DFT results

Within r²SCAN+rVV10, a CoSi (100)/hexagonal CdS (11-20) junction is found to have a d_min (film–substrate) of 2.23 angstrom and an interface dipole Δ of -0.25 eV.

Within r²SCAN+rVV10, a Co2AlSi2 (01-11)/Na2PtO2 (001) junction is found to have a d_min (film–substrate) of 1.85 angstrom and an interface dipole Δ of 3.13 eV.